{"compound": "ScAl3O6 (scandium aluminum oxide)", "space_group": "Cm", "method": "DFT-PBEsol", "remark": "doubtful", "me* [m₀]": 1.15}
{"compound": "Ba2BiTaO6 (barium bismuth tantalum oxide)", "space_group": "I4/m", "method": "DFT-PBE", "me* [m₀]": 0.55}
{"compound": "ordered Hf0.5Ti0.5O2", "space_group": "C2/m", "method": "DFT-PBEsol", "me* [m₀]": 0.79}
{"compound": "CdIn2Se4", "space_group": "P-42m", "system": "-0.5% biaxial strain in the (001) plane", "method": "DFT-PBEsol", "me* [m₀]": 0.11, "experimental value": "unstrained CdIn2Se4 (α, P-42m): electron mass = 0.15 m_e (300 K, thermoelectric power)"}
{"compound": "CaSn3O4 (calcium tin oxide)", "space_group": "Cm", "method": "rev-vdW-DF2", "me* [m₀]": 0.61}
{"compound": "Si2GeO6", "space_group": "C2", "system": "+1.5% uniaxial strain along [100]", "method": "GLLB-SC", "me* [m₀]": 0.60}
{"compound": "ZnCaAsI", "space_group": "Pmm2", "method": "DFT-PBEsol", "me* [m₀]": 0.22}
{"compound": "ordered InGa0.5Al0.5O3", "space_group": "Cm", "system": "+2.25% shear strain between [100] and [010]", "method": "optB88-vdW", "me* [m₀]": 0.20}
{"compound": "La3NaAu2O6", "space_group": "C2/m", "method": "revPBE", "me* [m₀]": 0.80}
{"compound": "W4S7Se", "space_group": "Pm", "system": "-0.5% uniaxial strain along [010]", "method": "PBE+D3(BJ)", "remark": "doubtful", "me* [m₀]": 0.59}
{"compound": "SnSi7C8", "space_group": "R3m", "system": "+2% uniaxial strain along [11-20]", "method": "DFT-PBE", "remark": "doubtful: the gap is so narrow that the bands may be inverted", "me* [m₀]": 0.42}
{"compound": "niobyl arsenate (NbAsO5)", "space_group": "Cc", "method": "DFT-PBE", "me* [m₀]": 0.80}